Computed values

TASK run on oxygen vacancy with incorporated nitrogen near the interface between amorphous SiO2 and the amorphous InGaZnO4 beneath it, 3.1 Å into the amorphous InGaZnO4 from interface 2 (remark: one site in one model; a metastable level in HSE06; the same calculation in HSE06 missed its lab check) finished: 0/-1 trap level above the valence band edge of amorphous InGaZnO4 = 1.02 eV
DFT-r2SCAN run on nitrogen interstitial close to the amorphous Al2O3/amorphous InGaZnO4 interface, 1.1 Å into the amorphous InGaZnO4 from interface 1, bonded to 1 Ga + 2 O at charge +3, bonded to 1 Al + 1 Ga + 1 O + 1 Zn at charge -1 (remark: one site in one model; one charge is only metastable; the glass itself may hold the carrier; the same calculation in HSE06 missed its lab check) finished: 0/-1 trap level above the valence band edge of amorphous InGaZnO4 = 1.93 eV